Calculated properties

r²SCAN gives GdP5 [P21/m] (remark: may be too low, without LO-TO splitting) a largest phonon frequency in the Brillouin zone of 504 cm^-1.